First-principles data

| crystal | symmetry | method | atomic volume [Å³ per atom] |
|---|---|---|---|
| KTiO$_2$ | I$\bar{4}$2d, #122 | r2SCAN+U | 15.8 |